First-principles data

Q: What does r2SCAN give for TaCoSi (tantalum cobalt silicide) (P21/m)?
A: The states at the Fermi level is 0.33 per eV per atom.

Task: estimate the r2SCAN result for the Ta-Fe-Zn compound TaFe2Zn (Fm-3m).
Answer: electrons per atom (filled shells, Ta 5d) 4.4, band centre from the Fermi level (filled shells, Ta 5d) -2.15 eV, electrons per atom (filled shells, Fe 3d) 6.8, band centre from the Fermi level (filled shells, Fe 3d) -2.02 eV, electrons per atom (filled shells, Zn 3d) 9.9 and band centre from the Fermi level (filled shells, Zn 3d) -6.98 eV

Q: What does r2SCAN give for Na2AgScF6 (sodium silver scandium fluoride) (R3)?
A: The nearest neighbours (Sc–F) is 2.01 Å, the nearest neighbours (Na–F) is 2.22 Å and the nearest neighbours (Ag–F) is 2.36 Å.

Q: What does r2SCAN give for Cu3PSe4 (I-42m)?
A: The bulk modulus is 72 GPa.